Simulation summary

We ran HSE06-D3(BJ)//r²SCAN+rVV10 on the reaction Y-O-H* + GaMe3 → Y-O-GaMe2* + CH4 (next cycle's ligand exchange; following O-H* + YCp3 → O-Y(C5H5)2* + CpH and then O-Y(C5H5)2* + H2O → O-Y(C5H5)(OH)* + CpH and then O-Y(C5H5)(OH)* + H2O → O-Y(OH)2* + CpH; the grafted Y is bonded to three O and one OH of the surface) on α-cristobalite SiO<sub>2</sub>(101) surface with 4.9 single silanol groups/nm² (1.63 nm² cell) (remark: a surface group had already gained or lost an atom, unlike in the equation; the starting fragment isn't quite the equation's) and found that its E<sub>LUMO</sub> − E<sub>vac</sub> of the slab after reaction, with any gaseous byproduct removed is -1.43 eV.

We ran binary-encounter-Bethe (BEB) theory on G0W0 levels//ωB97X-D3(BJ) on gaseous SeO2Cl (name: chlorodioxoselenium) (remark: not checked against measurements) and found that its position of the maximum in the electron ionisation cross-section is 82 eV.

When Mo<sub>i</sub> in alpha-aluminum oxide (R-3c, #167) (net spin 2 μB at charge +2 and 1 μB at charge +1) is calculated with DFT (r2SCAN) (remark: this method missed its lab check), the (+/2+) thermodynamic transition level above the valence band edge is 4.38 eV and the (+/2+) thermodynamic transition level below the conduction band edge is 2.77 eV.

We ran r²SCAN ΔSCF on r²SCAN+rVV10 geometries on a surface O atom (bonded to Zn, and to Si of the adsorbate; accepting 2 H bonds from O; 0.1 Å above the adsorbate-free surface's top heavy atom) beside the adsorbed product of the step O-H* + SiH2(NEt2)2 → O-SiH2(NEt2)* + HNEt2 on hydroxylated wurtzite ZnO(10-10) (OH_t 3.0 nm⁻², OH_br 3.0 nm⁻², H<sub>2</sub>O 3.0 nm⁻²) (coverage 0.75 per nm²) (remark: its lab check passed, but had no case like this; the product may have lower forms) and found that its O 1s BE (vs. E<sub>vac</sub> of the adsorbate-free surface, one-point calibration to experiment) is 535.25 eV, its XPS chemical shift of O 1s from the substrate component is 0.30 eV, its O 1s initial-state shift vs. the substrate line is -0.50 eV and its final-state contribution to the O 1s core-level shift relative to the substrate peak is 0.80 eV.

When N<sub>O</sub> in zircon-type ZrSiO<sub>4</sub> (net spin 0 μB at charge +1 and 1 μB at charge 0) is calculated with DFT (r2SCAN) (remark: one charge is never the lowest (negative U); the same atoms are lower as another defect; the spin is unsure; a lower electronic state was found; the carrier changes its orbital on the way; one vibration describes it poorly; such barriers missed their lab check, and real ones can be far lower), the classical barrier for hole capture at charge state 0 (configuration-coordinate diagram) is 0.58 eV.

When a surface Mo atom (bonded to 10 Mo, and to Hf of the adsorbate; level with the adsorbate-free surface's top heavy atom; one of 2 alike) beside intact adsorbed HfCp(NMe2)3 on bare Mo(110) (coverage 0.89 per nm²) is calculated with r²SCAN ΔSCF on r²SCAN+rVV10 geometries (remark: its lab check passed, but had no case like this; partly dissociated, with a bond stretched by over 18%), the Mo 3d5/2 binding energy (referenced to the Fermi level, calibrated to one measured line) is 227.48 eV, the XPS chemical shift of Mo 3d5/2 from the substrate component is -0.42 eV, the Mo 3d5/2 initial-state shift vs. the substrate line is -0.35 eV and the final-state contribution to the Mo 3d5/2 core-level shift relative to the substrate peak is -0.07 eV.

We ran RPBE + transition-state theory with a kT/h prefactor on a Si dangling bond (backed by three O) near the interface of SiO2 on Si0.5Ge0.5(001) strained to Si (3.6 Å into the amorphous SiO2 from interface 2, total charge 0, reaction: Si-H + HCl → Si-Cl + H2) (remark: one path at one site in one model; not checked against measurements) and found that its log10 of the zero-point-energy-corrected forward reaction frequency in Hz (s⁻¹) at 125 °C is -4.6 and its log10 of the zero-point-energy-corrected forward reaction frequency in Hz (s⁻¹) at 400 °C is 2.8.

We ran harmonic transition-state theory on RPBE//rev-vdW-DF2 on the surface reaction Al(CH<sub>3</sub>CH(CH<sub>2</sub>)CH<sub>3</sub>)2F(ads) → Al(CH<sub>3</sub>CH(CH<sub>2</sub>)CH<sub>3</sub>)2(ads) + F(ads) on Ni<sub>2</sub>Al<sub>3</sub>(10-11) with Al termination and found that its log10 k<sub>fwd</sub> (s⁻¹) at 200 °C is 6.7, its log10 k<sub>fwd</sub> (s⁻¹) at 300 °C is 7.8, its log10 k<sub>fwd</sub> (s⁻¹) at 400 °C is 8.6, its log₁₀(k_−1/s⁻¹), reverse step, per site with θ = 1 for each reacting adsorbate, T = 300 °C is 8.8 and its log10 γ at 300 °C, γ = reaction probability per gas-surface collision is -3.7.

We ran rev-vdW-DF2 on MoO(ads) → Mo(ads) + O(ads) on Mo<sub>3</sub>Si(110) (Si termination) with 14.8 Si nm⁻² preadsorbed (1.35 nm² cell) (remark: this method missed its lab check on clean surfaces' barriers; the surface itself rearranges; the layer has a lower arrangement that the search missed; the barrier may be too high, as the path starts above the reactants' lowest state; the saddle has no imaginary mode on a rigid slab; a lower path, on which other bonds change too, may exist) and found that its activation energy of the reverse reaction from the separately adsorbed products is 1.34 eV.

We ran ωB97M-V/SMD//B3LYP-D4 with 12 explicit outer waters on the [Ba(C<sub>6</sub>H<sub>4</sub>O<sub>2</sub>)(H<sub>2</sub>O)<sub>6</sub>] species in an aqueous medium (dodecahedral, singlet, ligand bound by 2 phenolic O; ligand, in any protonation state: catecholate) and found that its sum of IAO charges on the outer-shell water molecules is 0.02 e.

We ran DFT (r2SCAN) on a nearest-neighbor B<sub>C</sub>–P<sub>Si</sub> pair in 4H-silicon carbide (4H polytype, charge 0, C3v symmetry) and found that its average distance between the defect P atom and 3 neighboring C atoms is 1.837 angstrom, its d(B–P) at the defect is 1.848 angstrom and its net spin magnetic moment is 0 μB.

When tin interstitial in amorphous ZrO<sub>2</sub> (charge +4, mean over cells) is calculated with DFT (r2SCAN) (remark: a learned potential made the glass), the Bader atomic charge of Sn at the migration starting point is 2.56 e, the net spin moment at the start of migration is 0.0 μB, the minimum Sn–neighbour separation at the beginning of the migration path is 2.01 angstrom and the strain energy of the amorphous host at the initial state of the hop is 7.36 eV.

When one impact of a neutral 50 eV Ar atom on HfO<sub>2</sub>(-111) (monoclinic, clean surface) (incident at 75° from the normal, on a line that passes 0.52 Å from O at the top and 1.84 Å from Hf 0.9 Å below the top, slab at 0 K, depths below the host's highest atom, negative above it) is calculated with r²SCAN molecular dynamics (remark: one trajectory, not a mean), the projectile KE after 0.8 fs is 50.02 eV, the projectile KE after 5 fs is 50.03 eV, the projectile KE after 9.2 fs is 50.04 eV, the projectile KE after 13.4 fs is 50.02 eV, the projectile KE after 17.6 fs is 50.01 eV and the projectile KE after 21.7 fs is 50.04 eV.

We ran r²SCAN on r²SCAN+rVV10 geometries on an N atom (bonded to 4 Al of the surface) of reacted NF3 (split into N (on Al) and 3 × F (on Al)) on pristine Al(111) (coverage 0.91 per nm²) (remark: other products may be lower) and found that its ground-state Bader charge of N is -2.43 e, its Q<sub>Bader</sub> of N (final state, incl. core-hole charge) is -1.86 e and its gain in QTAIM electron population of the adsorbate due to the core hole (exaggerates the charge transfer) is 0.43.

When Ir<sub>Zr</sub> in baddeleyite (zirconium dioxide) (net spin 1 μB at charge -2 and 0 μB at charge -3) is calculated with DFT (r2SCAN) (remark: one charge is never the lowest (negative U); the host also self-traps holes; such barriers missed their lab check, and real ones can be far lower), the Marcus-theory energy barrier to hole capture, initial charge -3 is 1.83 eV.

We ran PBEsol on r²SCAN geometries on cobalt interstitial in amorphous Al<sub>3</sub>O<sub>3</sub>N (charge +2, Fermi level at mid-gap, mean over cells' lowest sites) (remark: not checked against measurements; a learned potential made the glass; the glass settled further in some cells) and found that its solution energy referenced to bulk Co is 2.79 eV and its solution energy with a gas-phase Co atom as reference is -3.03 eV.

When ScCp3 adsorbed on Al/Sc-terminated Al3Sc(111) precovered with 15.3 Al per nm² (2.03 nm² cell) is calculated with rev-vdW-DF2 (remark: the surface itself rearranges), the minimum adsorbate–surface C–Al distance is 2.23 angstrom, the largest Sc-C bond length inside the adsorbate is 2.50 angstrom and the maximum C–C bond distance in the adsorbate is 1.45 angstrom.

We ran HSE06 on r²SCAN geometries on an O atom (bonded to 3 In; 3.69 Å from the defect) at interstitial H (charge +1; as a hydroxyl; nearest metals Zn at 2.5 Å, In at 2.7 Å, Zn at 3.0 Å, Zn at 3.1 Å and Ga at 3.4 Å) in low-density non-crystalline InGaZnO<sub>4</sub> (mass density 5.24 g/cm³) (remark: such values missed their lab check; a learned potential made the glass; includes a lasting rearrangement of the glass) and found that its ¹⁷O quadrupole coupling constant (C_Q) is 6.41 MHz.

When the etch step (*Si)(*SiH)2SiH + Cl2(g) → (*SiH)2SiHCl + *SiCl (Cl2 breaking the Si-Si back bond) on H-Si(110) surface with each top Si atom singly terminated (1.25 nm² cell) is calculated with r²SCAN+rVV10, the dipole moment change Δμ<sub>z</sub> per cell (z pointing out of the surface, after minus before the step, any volatile product removed) is -0.24 e Å.

When O-site vacancy in amorphous quaternary In–Ga–Zn–O, In:Ga:Zn = 2:1:2 (161-atom sample no. 2) is calculated with r²SCAN + transition-state theory (remark: a learned potential made the glass; not checked against measurements), the lg(D<sub>0</sub> / cm² s⁻¹), charge state +2, Arrhenius fit over 100–400 °C is -1.5.

When C_O-H complex near the a-Al<sub>2</sub>O<sub>3</sub>/a-InGaZnO<sub>4</sub> interface (1.2 Å into the amorphous InGaZnO4 from interface 1) is calculated with DFT (r2SCAN) (remark: one site in one model; includes a wider rearrangement of the stack; an unsure charge correction; its depth differs with its charge; the passivant doesn't stay bonded at the defect; not checked against measurements), the H binding energy at fixed charge state q = +6 (free-atom reference, positive = bound) is 1.77 eV, the binding energy of H relative to a free H atom (positive if bound), Fermi level at the VBM of amorphous InGaZnO<sub>4</sub> is 4.12 eV, the E<sub>b</sub>(H) at E<sub>F</sub> = midgap of a-InGaZnO<sub>4</sub> (vs. free H atom, E<sub>b</sub> > 0 means bound) is 3.36 eV and the binding energy of H relative to a free H atom (positive if bound), Fermi level at the CBM of amorphous InGaZnO<sub>4</sub> is 3.32 eV.

When Co<sub>Ti</sub> in tetragonal STO (net spin 1 μB at charge 0 and 2 μB at charge -1, in a metastable form at charge -1) is calculated with HISS (remark: the spin is unsure; a lower electronic state was found; depends on the cell's size; may include a distortion of the host itself; such barriers missed their lab check, and real ones can be far lower), the Marcus barrier for electron capture in charge state 0 is 0.42 eV, the classical barrier for hole capture at charge state -1 (configuration-coordinate diagram) is 0.00 eV and the Marcus-theory energy barrier to hole capture, initial charge -1 is 0.00 eV.

When a nearest-neighbor Ga<sub>Hf</sub>–W<sub>Hf</sub> pair in HZO (Pc, #7) (polar orthorhombic phase, Hf and Zr in alternate (001) planes, charge 0, spin 1/2, about C1 symmetry) is calculated with r²SCAN on HSE06 geometries, the total net spin on gallium atoms is 0.00 electrons, the total net spin on hafnium atoms is 0.01 electrons, the total net spin on oxygen atoms is 0.21 electrons, the total net spin on tungsten atoms is 0.73 electrons and the total net spin on zirconium atoms is 0.04 electrons.

We ran PBE0-D3(BJ)/SMD//B3LYP-D4 with no outer waters on the aqueous conversion of [Hf(C3H6NO3)(OH)3(H2O)] (distorted octahedral, singlet, ligand bound by 1 alcohol O and 1 carboxyl O, protonated at amine N) to [Hf(C3H5NO3)(OH)2(H2O)2] (capped octahedral, singlet, ligand bound by 1 alcohol O, 1 amine N and 1 carboxyl O) (balanced by liquid water; ligand, in any protonation state: L-serinate) (remark: not checked against measurements) and found that its standard-state Gibbs free energy change (25 °C) is -1.2 kJ/mol.

When Si-Si bond breaking in SiF<sub>2</sub>-Si by F⁻/NH<sub>4</sub>⁺ in water, edge site, ten-atom Si cage with H termination, (100)-face cluster model (3 further explicit waters, etchant at 1 mol/L, its parts already together, associative path) is calculated with ωB97M-V/SMD//B3LYP-D4 (remark: this method missed its lab check; in ωB97M-V/SMD it lies below a neighboring minimum, so is no barrier from that side), the G(TS3, Si-O forming) − G(separated reactants) at 25 °C is 33.2 kJ/mol.

We ran optB88-vdW//rev-vdW-DF2 on the reaction Al(CH3)3* → Al(CH3)2* + CH3* on Al-terminated RuAl(100) precovered with 2.5 acac per nm² (1.61 nm² cell, acac: acetylacetonate) (remark: the same calculation in rev-vdW-DF2 missed its lab check on clean surfaces' barriers) and found that its activation energy of the reverse reaction from the separately adsorbed products is 1.29 eV.

When an O atom (bonded to 2 In and 1 Zn; to 3 In and 1 Zn without the defect; 2.45 Å from the defect) at interstitial H (charge +1; as a hydroxyl; nearest metals In at 2.7 Å, Zn at 2.7 Å, In at 2.8 Å, In at 2.9 Å and In at 3.2 Å) in a-In-Zn-O (cation ratio In:Zn = 5:1) is calculated with DFT (r2SCAN) (remark: such values missed their lab check; a learned potential made the glass; includes a lasting rearrangement of the glass), the ¹⁷O quadrupole coupling constant (C_Q) is 4.43 MHz and the electric-field-gradient (EFG) asymmetry η is 0.53.

When Ca-substituted Zn<sub>0.67</sub>Mg<sub>0.33</sub>O in the layered hexagonal phase, kept flat, with Ca at 16.7% cation-site occupancy (stress-free, one quasi-random Zn24Mg16Ca8O48 cell) is calculated with r²SCAN+rVV10, the effective coordination number (ECN) of Zn is 4.6, the average bond distance of Zn to its bonded neighbors is 2.049 angstrom, the effective coordination number (ECN) of Mg is 4.7, the average bond distance of Mg to its bonded neighbors is 2.045 angstrom, the effective coordination number (ECN) of Ca is 4.9 and the average bond distance of Ca to its bonded neighbors is 2.230 angstrom.

When the aqueous cleavage of the Ge-H bond of Ge(GeH3)3-H (a cluster model of germanium) by F⁻ with NH4⁺ (3 further explicit waters, etchant at 1 mol/L, its parts already together, direct path with no adduct) is calculated with ωB97M-V/SMD//B3LYP-D4 (remark: this method missed its lab check; the change with temperature is unreliable; ωB97M-V's barriers for Ge and SiGe are far above those from measured etch rates), the activation free energy at 80 °C (largest rise from the reactants or any earlier minimum) is 159.5 kJ/mol and the log10(k<sub>Eyring</sub>/s⁻¹) per bond at 80 °C with 1 mol/L pre-associated etchant is -10.7.

We ran HSE06 on r²SCAN geometries on an O atom (bonded to 2 In and 1 Ga; 2.25 Å from the defect) at an O vacancy holding two H (charge +2; as one H on metal and a hydroxyl; the missing O was bonded to 2 In, 1 Ga and 1 Zn; nearest metals In at 2.2 Å, Zn at 2.2 Å, In at 2.3 Å, Ga at 2.3 Å and In at 3.4 Å) in a-In–Ga–Zn–O with cation ratio In:Ga:Zn = 5:1:3 (remark: such values missed their lab check; a learned potential made the glass) and found that its ¹⁷O quadrupole coupling constant (C_Q) is 5.06 MHz.

When the aqueous cleavage of the Si-O bond of SiF3-OAl(OH)3⁻ (a cluster model of a silicate of Al) by HF with H3O⁺ (3 further explicit waters, etchant at 1 mol/L, its parts already together, associative path) is calculated with ωB97M-V/C-PCM//B3LYP-D4 (remark: this method missed its lab check; in ωB97M-V/SMD it lies below a neighboring minimum, so is no barrier from that side; includes the metal's uptake of water; the metal may hold too few waters; forms with a further bridge, which can be much lower, were left out), the ΔG‡ of TS4 (H transfer) measured from the separated reactants at 25 °C is -64.9 kJ/mol.

We ran r²SCAN on HSE06 geometries on Pt on Al's site in wurtzite AlN (P63mc) (charge 0, spin 3/2, about C3v symmetry, nucleus: Al with 4 N at 1.87 to 1.89 Å, 3.1 Å from the atom with the most spin, mean of 3 alike) (remark: the isotropic part lacks core polarization) and found that its isotropic component of the aluminum-27 hyperfine interaction is 0.91 MHz and its b(²⁷Al) = (A<sub>∥</sub> − A<sub>iso</sub>)/2 is 0.49 MHz.